First-principles data

compound & case & theory & remark & Co 2p3/2 binding energy (referenced to the Fermi level, calibrated to one measured line) [eV] \\
\hline
bare CoSi2(111), ending in a Si-Co-Si trilayer & surface Co atom (bonded to 7 Si, and to C of the adsorbate; 0.4 Å below the adsorbate-free surface's top heavy atom) beside reacted EtCOOH (split into C3H5O (on Co and Si) and OH (on Si)), coverage 0.91 per nm² & PBEsol ΔSCF on r²SCAN+rVV10 geometries & its lab check passed, but had no case like this; its calibration, in a metal, may not carry over; other products may be lower & 778.95 \\
clean Co(0001) surface & surface Co atom (bonded to 9 Co, and to 2 Si of the adsorbate; 0.1 Å above the adsorbate-free surface's top heavy atom) beside reacted Si2H6 (split into H4Si2 (on Co) and 2 × H (on Co)), coverage 1.19 per nm² & PBEsol ΔSCF on r²SCAN+rVV10 geometries & its lab check passed, but had no case like this; its calibration, in a metal, may not carry over; other products may be lower; about the mean of a spin-split line & 778.34 \\